DFT results

tetragonal Bi1 Pt8 Sc2 [P4/mmm]; SevenNet-l3i5 (machine-learned potential); mean atomic volume: 18 Å³ per atom